DFT results

## non-crystalline In-Zn oxide of metal composition In:Zn = 1:1, In atom (with a share of the trapped electrons; neighbours O at 2.13, 2.18, 2.18 and 2.31 Å; nearest metal In at 2.78 Å; 2.52 Å from the defect) at interstitial H (charge -1; as a hydroxyl; nearest metals In at 2.5 Å, In at 2.5 Å, In at 2.7 Å, Zn at 2.8 Å and In at 2.9 Å)
HSE06 on r²SCAN geometries results
remark: such values missed their lab check, which had only other elements; a learned potential made the glass; it may ionize in a larger cell; metals trap two of the electrons, and in HSE06 such forms are almost never as stable as charge +1
¹¹⁵In quadrupole coupling C_Q (eQV_zz/h): -256 MHz
electric field gradient asymmetry parameter: 0.77

## HfSiO4 [I41/amd], La on Hf's site next to Si on Hf's site, in its lowest form at each charge
DFT-HSE06 results
remark: the pair may not be bound; the supercell may bias an open shell's anisotropy; not checked against measurements
thermodynamic transition level ε(-2/-3) relative to the valence band maximum at a hydrostatic volumetric strain of -1.5%: 6.010 eV
thermodynamic transition level ε(-2/-3) relative to the valence band maximum at a hydrostatic volumetric strain of +1.5%: 5.652 eV
(-2/-3) charge transition level above the VBM at +2% biaxial strain in the (001) plane: 5.647 eV
(-2/-3) charge transition level above the VBM at -1% strain under uniaxial stress along [100], most favorable defect orientation: 5.886 eV
(-2/-3) charge transition level above the VBM at +1% strain under uniaxial stress along [100], most favorable defect orientation: 5.778 eV

## the reaction RuOF4* → RuF4* + O* on Ru(0001) precovered with 7.9 CO per nm², 1.02 nm² cell
harmonic transition-state theory on RPBE//rev-vdW-DF2 results
remark: may be too fast, as any rise to the separated fragments isn't counted
log10 of the forward rate coefficient in s⁻¹ at 200 °C: 11.3
log10 of the forward rate coefficient in s⁻¹ at 300 °C: 11.6
log10 of the forward rate coefficient in s⁻¹ at 400 °C: 11.8
log10 of the unblocked reaction probability per gas-surface encounter at 300 °C (no blocking by the layer): 0.0

## amorphous In-Ga-Zn-O (In:Ga:Zn = 1:3:2), Zn atom (neighbours O at 1.97, 2.02 and 2.12 Å; H at 1.61 Å; nearest metal Ga at 2.86 Å; 1.61 Å from the defect) at an O vacancy holding two H (charge 0; as two H on metals; the missing O was bonded to 1 Ga and 3 Zn; nearest metals Zn at 1.7 Å, Zn at 2.0 Å, Ga at 2.3 Å, Zn at 2.9 Å and Ga at 3.2 Å)
LAK on r²SCAN geometries results
remark: such values missed their lab check; a learned potential made the glass; the sign means little, as η is near 1
⁶⁷Zn quadrupole coupling constant (C_Q): -22.2 MHz
electric field gradient asymmetry parameter: 0.97

## amorphous-phase Ga2O3, O atom (bonded to 3 Ga; 2.96 Å from the defect) at an O vacancy (charge +2; the missing O was bonded to 3 Ga; nearest metals Ga at 1.4 Å, Ga at 2.0 Å, Ga at 2.3 Å, Ga at 2.7 Å and Ga at 3.3 Å)
HSE06 on r²SCAN geometries results
remark: such values missed their lab check; a learned potential made the glass
¹⁷O QCC (C_Q): 5.12 MHz

## α-cristobalite SiO2(101) with 4.9 single silanols per nm², band of the bend of OH bonded to Si (mixed with the Si-O stretch of OH bonded to Si; motion of the slab's own bonds; the higher in wavenumber of 2 such; one mode per cell) at the reacting site before the step O-HfCl3* + O → O-HfOCl2* + Cl (earlier: HfCl4 binds at O-H and loses Cl as HCl), 1.6 nm² cell
r²SCAN+rVV10 results
assigned motion's contribution to the vibrational band: 47 %

## the reaction Al(CH3)2Cl2* → Al(CH3)Cl2* + CH3* on Al/Ru-terminated RuAl(110)
harmonic transition-state theory on r²SCAN+rVV10//rev-vdW-DF2 results
remark: the same calculation in rev-vdW-DF2 missed its lab check on barriers; the slab's lower magnetic state isn't used; further bonds break past the saddle
log10(k_rev/s⁻¹) at 300 °C, per site at unit coverages: 6.7

## surface obtained by adding 13.5 Cl atoms per nm² to pristine Si(100) with tilted dimers in p(2×2) order, one impact of a neutral 25 eV Ar atom, normal incidence, impact line 1.76 Å from a Cl atom 2.7 Å below the top and 1.50 Å from a Si atom 7.7 Å below the top, slab at 0 K
r²SCAN molecular dynamics results
remark: one trajectory, not a mean
max. Ar depth relative to the highest host atom (positive below, negative above): 7.22 angstrom
closest approach d_min of the incident particle to any Cl atom: 2.03 angstrom
closest approach d_min of the incident particle to any Si atom: 1.91 angstrom
energy of the most energetic Si recoil in the target: 3.04 eV
energy of the most energetic Cl recoil in the target: 1.71 eV